BiBa2I (R-3m) was studied in r2SCAN, where its mass per unit volume equals 5.352 g cm⁻³, its mean nearest-neighbour distance equals 3.552 Å, its lattice parameter along the a axis equals 5.136 Å, its c-axis length equals 24.88 Å and its mean bond length between the Ba site and its 6 nearest neighbours equals 3.624 Å.
ordered CuGa0.5Al0.5 (C2/m) was studied in r2SCAN, where its mass per unit volume equals 6.952 g cm⁻³, its mean nearest-neighbour distance equals 2.571 Å, its lattice parameter along the a axis equals 8.334 Å, its unit-cell edge length b equals 2.767 Å, its c-axis length equals 4.725 Å and its β (conventional cell) equals 101.0 °.
PtMnZr (P4/nmm) was studied in r2SCAN (remark: not the ground state), where its mass per unit volume equals 10.58 g cm⁻³, its mean nearest-neighbour distance equals 2.784 Å, its lattice parameter along the a axis equals 3.383 Å, its c-axis length equals 9.357 Å and its mean bond length between the Mn site and its 14 nearest neighbours equals 2.971 Å.
ZrIr2Ga (P4/mmm) was studied in r2SCAN, where its mass per unit volume equals 14.33 g cm⁻³, its mean nearest-neighbour distance equals 2.762 Å, its lattice parameter along the a axis equals 4.189 Å, its c-axis length equals 3.603 Å and its mean bond length between the Ga site and its 12 nearest neighbours equals 2.829 Å.
Within PBEsol, Ti2CoIr3 (R-3m) is found to have a mass per unit volume of 13.94 g cm⁻³, a mean nearest-neighbour distance of 2.563 Å, a lattice parameter along the a axis of 5.097 Å, a c-axis length of 11.61 Å and a mean bond length between the Ti site and its 16 nearest neighbours of 2.952 Å.
Within PBEsol, NaNS3 (R-3c) is found to have a mass per unit volume of 2.426 g cm⁻³, a mean nearest-neighbour distance of 1.912 Å, a lattice parameter along the a axis of 6.750 Å and a S-site bond distance averaged over the first neighbor shell of 1.683 Å.
GaCsGeSeS3 (P1) was studied in r2SCAN, where its mass per unit volume equals 3.571 g cm⁻³, its mean nearest-neighbour distance equals 2.432 Å, its lattice parameter along the a axis equals 6.249 Å, its unit-cell edge length b equals 6.389 Å, its c-axis length equals 6.868 Å and its mean bond length between the Cs site and its 4 nearest neighbours equals 3.468 Å.
YZn2Si (Amm2) was studied in r2SCAN, where its mass per unit volume equals 5.749 g cm⁻³, its mean nearest-neighbour distance equals 2.603 Å, its lattice parameter along the a axis equals 6.423 Å, its unit-cell edge length b equals 4.321 Å, its c-axis length equals 10.31 Å and its mean bond length between the Si site and its 5 nearest neighbours equals 2.627 Å.
Ag3Mg (P63/mmc) was studied in r2SCAN, where its mass per unit volume equals 8.267 g cm⁻³, its mean nearest-neighbour distance equals 2.909 Å, its lattice parameter along the a axis equals 5.821 Å, its c-axis length equals 4.763 Å and its mean bond length between the Mg site and its 12 nearest neighbours equals 2.913 Å.
In6Zn3Hf2La (C2/m) was studied in r2SCAN, where its mass per unit volume equals 8.945 g cm⁻³, its mean nearest-neighbour distance equals 2.983 Å, its lattice parameter along the a axis equals 10.85 Å, its unit-cell edge length b equals 6.239 Å, its c-axis length equals 7.578 Å and its β (conventional cell) equals 90.08 °.
InKC2O6 (R-3) was studied in r2SCAN, where its mass per unit volume equals 3.448 g cm⁻³, its mean nearest-neighbour distance equals 1.515 Å, its lattice parameter along the a axis equals 4.963 Å, its c-axis length equals 18.56 Å and its mean bond length between the In site and its 6 nearest neighbours equals 2.156 Å.
Within r2SCAN, Ga2Ti6O (P-3m1) is found to have a mass per unit volume of 5.569 g cm⁻³, a mean nearest-neighbour distance of 2.246 Å, a lattice parameter along the a axis of 5.721 Å, a c-axis length of 4.657 Å and a mean bond length between the Ga site and its 12 nearest neighbours of 2.848 Å.
Within r2SCAN, A15 Mo3Ge (Pm-3n) is found to have a mass per unit volume of 9.963 g cm⁻³, a mean nearest-neighbour distance of 2.540 Å, a lattice parameter along the a axis of 4.935 Å and an average bond length from Mo to its 14 closest atoms of 2.867 Å. As measured, it has a density of 9.7 g/cm³ (cubic) and a = 4.93 Å (cubic).
LiY5S8 (I-4) was studied in r2SCAN, where its mass per unit volume equals 4.094 g cm⁻³, its mean nearest-neighbour distance equals 2.720 Å, its lattice parameter along the a axis equals 8.293 Å, its c-axis length equals 8.351 Å and its average bond length from Y to its 8 closest atoms equals 2.878 Å.
Al4CdP4S (R3m) was studied in HSE06, where its mass per unit volume equals 2.935 g cm⁻³, its mean nearest-neighbour distance equals 2.369 Å, its lattice parameter along the a axis equals 3.903 Å, its c-axis length equals 48.42 Å and its mean bond length between the S site and its 4 nearest neighbours equals 2.475 Å.
TiNbC (P4/nmm) was studied in r2SCAN, where its mass per unit volume equals 6.225 g cm⁻³, its mean nearest-neighbour distance equals 2.137 Å, its lattice parameter along the a axis equals 3.155 Å, its c-axis length equals 8.191 Å and its Ti-site bond distance averaged over the first neighbor shell equals 2.115 Å.
KRbS (P42/mmc) was studied in r2SCAN, where its mass per unit volume equals 2.364 g cm⁻³, its mean nearest-neighbour distance equals 3.294 Å, its lattice parameter along the a axis equals 5.380 Å, its c-axis length equals 7.602 Å and its mean bond length between the S site and its 8 nearest neighbours equals 3.294 Å.
Within r2SCAN, SnNi6Sb (P-6m2) is found to have a mass per unit volume of 9.815 g cm⁻³, a mean nearest-neighbour distance of 2.551 Å, a lattice parameter along the a axis of 5.233 Å, a c-axis length of 4.227 Å, an average bond length from Sn to its 12 closest atoms of 2.624 Å and an average bond length from Sb to its 12 closest atoms of 2.621 Å.
B1 titanium(IV) carbide (uniaxial strain ∥ [001]: +1.5%) was studied in r2SCAN, where its mass per unit volume equals 4.863 g cm⁻³, its mean nearest-neighbour distance equals 2.157 Å, its minimum distance from C to its nearest neighbors equals 2.157 Å, its longest C–X distance (X = first-shell neighbor) equals 2.196 Å and its average transverse strain equals -0.298 %. When unstrained TiC (cubic, Fm-3m) is measured, the density is 4.92 g/cm³ (theoretical).
Within HSE06, Sc2Te2Se (Cc) is found to have a mass per unit volume of 4.987 g cm⁻³, a mean nearest-neighbour distance of 2.773 Å, a lattice parameter along the a axis of 12.31 Å, a unit-cell edge length b of 7.095 Å, a c-axis length of 7.721 Å and a β (conventional cell) of 123.1 °.
Within r2SCAN, Sb3Al2N5 (I-4m2) is found to have a mass per unit volume of 5.513 g cm⁻³, a mean nearest-neighbour distance of 1.993 Å, a lattice parameter along the a axis of 3.193 Å, a c-axis length of 28.91 Å and a mean bond length between the Sb site and its 4 nearest neighbours of 2.370 Å.
LuTaO4 (lutetium orthotantalate) (Cmcm) was studied in r2SCAN, where its mass per unit volume equals 7.462 g cm⁻³, its mean nearest-neighbour distance equals 1.900 Å, its lattice parameter along the a axis equals 6.075 Å, its unit-cell edge length b equals 8.916 Å, its c-axis length equals 6.901 Å and its mean bond length between the Ta site and its 4 nearest neighbours equals 1.854 Å. In the lab, LuTaO4 (phase not stated) shows a density of 9.75 g/cm³.
Ru3Fe3NbTa2Ti3 (Cmm2) was studied in r2SCAN, where its mass per unit volume equals 10.21 g cm⁻³, its mean nearest-neighbour distance equals 2.636 Å, its lattice parameter along the a axis equals 4.347 Å, its unit-cell edge length b equals 13.04 Å, its c-axis length equals 6.137 Å and its mean bond length between the Fe site and its 8 nearest neighbours equals 2.632 Å.
Within r2SCAN, RuPb (Pm-3m) is found to have a mass per unit volume of 14.11 g cm⁻³, a mean nearest-neighbour distance of 2.867 Å, a lattice parameter along the a axis of 3.310 Å and a mean bond length between the Pb site and its 8 nearest neighbours of 2.867 Å.